Simulation summary

With HSE06 on r²SCAN geometries, we obtain for an O atom (bonded to 2 Ga and 1 Zn; 2.96 Å from the defect) at an O vacancy with one H 2.8 Å away (charge -1; as H on metal; the missing O was bonded to 1 Ga and 2 Zn; the metals nearest to the vacant site are Zn at 1.5 Å, Ga at 1.6 Å, Zn at 1.9 Å, Zn at 3.2 Å and Zn at 3.5 Å) in amorphous GaZnO_x (Ga/Zn = 1/5) (remark: such values missed their lab check; a learned potential made the glass; metals trap two of the electrons, and in HSE06 such forms are almost never as stable as charge +1) a quadrupole coupling C_Q of ¹⁷O of 5.50 MHz. With r2SCAN, we obtain for an O atom (bonded to 1 In, 1 Ga and 1 Zn; 3.60 Å from the defect) at an O vacancy holding one H (charge +1; as H on metal; the missing O was bonded to 1 In and 2 Ga; nearest metals Ga at 1.6 Å, In at 2.5 Å, Ga at 2.8 Å, Ga at 2.8 Å and In at 3.2 Å) in amorphous mixed oxide of indium, gallium and zinc in the atomic proportions 2:3:1 (remark: such values missed their lab check; a learned potential made the glass; includes a lasting rearrangement of the glass; the sign means little, as η is near 1) a quadrupole coupling C_Q of ¹⁷O of 4.70 MHz and a field-gradient asymmetry η of 0.92. Calculations on an O atom (bonded to 3 Ga; 3.36 Å from the defect) at an O vacancy (charge +2; the missing O was bonded to 2 Ga and 1 Zn; nearest metals Ga at 1.8 Å, Zn at 2.3 Å, Ga at 2.4 Å, Ga at 3.1 Å and Ga at 3.1 Å) in amorphous GaZnO_x (Ga/Zn = 2/1) with LAK on r²SCAN geometries (remark: such values missed their lab check; a learned potential made the glass) yield a quadrupole coupling C_Q of ¹⁷O of 4.51 MHz. With LAK on r²SCAN geometries, we obtain for an O atom (bonded to 1 Ga and 2 Zn; to 2 Ga and 1 Zn without the defect; 3.64 Å from the defect) at interstitial H (charge +1; as a hydroxyl; nearest metals Ga at 2.4 Å, Zn at 2.5 Å, Ga at 3.0 Å, Ga at 3.1 Å and Ga at 3.2 Å) in amorphous GaZnO_x (Ga/Zn = 5/1) (remark: such values missed their lab check; a learned potential made the glass) a quadrupole coupling C_Q of ¹⁷O of 4.23 MHz. With r2SCAN, we obtain for an O atom (bonded to 4 In; 3.98 Å from the defect) at an O vacancy holding one H (charge +1; as H on metal; the missing O was bonded to 3 In; nearest metals In at 2.0 Å, In at 2.0 Å, In at 2.2 Å, Zn at 3.3 Å and In at 3.6 Å) in amorphous InZnO_x (In/Zn = 5/1) (remark: such values missed their lab check; a learned potential made the glass) a quadrupole coupling C_Q of ¹⁷O of -3.06 MHz and a field-gradient asymmetry η of 0.62. With r2SCAN, we obtain for an O atom (bonded to 2 In and 1 Ga; 3.80 Å from the defect) at an O vacancy with one H 3.9 Å away (charge -1; as H on metal; the missing O was bonded to 2 In and 1 Zn; the metals nearest to the vacant site are Ga at 1.1 Å, Zn at 1.8 Å, Zn at 2.0 Å, In at 3.3 Å and Zn at 3.4 Å) in amorphous In-Ga-Zn oxide (In:Ga:Zn = 3:1:1) (remark: such values missed their lab check; a learned potential made the glass; it may ionize in a larger cell; metals trap two of the electrons, and in HSE06 such forms are almost never as stable as charge +1) a quadrupole coupling C_Q of ¹⁷O of 2.92 MHz and a field-gradient asymmetry η of 0.60. With HSE06 on r²SCAN geometries, we obtain for an O atom (bonded to 3 In at 2.05 to 2.11 Å) in amorphous In2O3 (a-In2O3) (defect-free, melt-quenched sample 5) (remark: such values missed their lab check; a learned potential made the glass) a quadrupole coupling C_Q of ¹⁷O of 5.66 MHz. With LAK on r²SCAN geometries, we obtain for an O atom (bonded to 1 Ga and 2 Zn; 3.32 Å from the defect) at an O vacancy with one H 3.9 Å away (charge -1; as H on metal; the missing O was bonded to 4 Zn; the metals nearest to the vacant site are Zn at 1.6 Å, Zn at 1.8 Å, Zn at 1.9 Å, Zn at 2.1 Å and Zn at 2.9 Å) in amorphous Ga-Zn oxide (Ga:Zn = 1:2) (remark: such values missed their lab check; a learned potential made the glass; it may ionize in a larger cell; metals trap two of the electrons, and in HSE06 such forms are almost never as stable as charge +1) a quadrupole coupling C_Q of ¹⁷O of 5.14 MHz. Calculations on an O atom (bonded to 3 In; 2.69 Å from the defect) at an O vacancy holding one H (charge -1; as H on metal; the missing O was bonded to 2 In and 2 Ga; nearest metals In at 1.9 Å, Ga at 2.1 Å, In at 2.2 Å, Ga at 2.3 Å and Ga at 3.4 Å) in amorphous InGaO_x (In/Ga = 2/1) with LAK on r²SCAN geometries (remark: such values missed their lab check; a learned potential made the glass; it may ionize in a larger cell; metals trap two of the electrons, and in HSE06 such forms are almost never as stable as charge +1; includes a lasting rearrangement of the glass) yield a quadrupole coupling C_Q of ¹⁷O of 5.00 MHz. With LAK on r²SCAN geometries, we obtain for an O atom (bonded to 2 Ga and 1 Zn; 3.55 Å from the defect) at interstitial H (charge -1; as a hydroxyl; nearest metals Ga at 2.4 Å, Ga at 2.6 Å, Zn at 2.7 Å, Ga at 2.8 Å and Ga at 2.8 Å) in amorphous Ga-Zn oxide (Ga:Zn = 1:1) (remark: such values missed their lab check; a learned potential made the glass; metals trap two of the electrons) a quadrupole coupling C_Q of ¹⁷O of 5.48 MHz. With LAK on r²SCAN geometries, we obtain for an O atom (bonded to 1 In and 2 Ga; 3.66 Å from the defect) at an O vacancy holding two H (charge +2; as one H on metal and a hydroxyl; the missing O was bonded to 1 In and 2 Ga; nearest metals Ga at 1.8 Å, Ga at 1.9 Å, In at 2.3 Å, Ga at 3.1 Å and Ga at 3.3 Å) in amorphous InGaO_x (In/Ga = 1/5) (remark: such values missed their lab check; a learned potential made the glass) a quadrupole coupling C_Q of ¹⁷O of 5.22 MHz. Calculations on an O atom (bonded to 1 In and 3 Zn; 3.93 Å from the defect) at interstitial H (charge -1; as H on metal; nearest metals Zn at 1.8 Å, In at 1.9 Å, Ga at 2.6 Å, Ga at 3.0 Å and In at 3.0 Å) in amorphous mixed oxide of indium, gallium and zinc in the atomic proportions 3:2:1 with HSE06 on r²SCAN geometries (remark: such values missed their lab check; a learned potential made the glass; usually not the lowest form at this charge) yield a quadrupole coupling C_Q of ¹⁷O of -2.10 MHz.